Simulation summary

Formula	System	Method	Remark	ΔEf(added H), H2 reference at 0 K, uncorrected [eV]
TiN/o-Hf0.5Zr0.5O2/TiN stack in short circuit ((001)-oriented Pca2_1 film, Ti-terminated (111) electrodes)	8 cation planes thick, ordered alloy, rock-salt TiN strained to fit the film, abrupt single-domain model, polarization counted from cubic fluorite, polarized from bottom to top, with one added H atom in the bottom electrode, one per 79 Å², neutral cell	RPBE on r2SCAN+rVV10 geometries	not checked against measurements; the film became distorted at an interface	2.10